First-principles data

tetragonal MgC2 (P4_2/mnm) by DFT (r2SCAN) => electronic permittivity by r2SCAN 3.91
Pb4Hf3TiO12 (Pm) by DFT (r2SCAN) => electronic permittivity by r2SCAN 5.59
rhombohedral KNbS2 (R3m) by DFT (r2SCAN) => electronic permittivity by r2SCAN 10.46
trigonal LaGeSbO6 (P312) by DFT (r2SCAN) => electronic permittivity by r2SCAN 3.69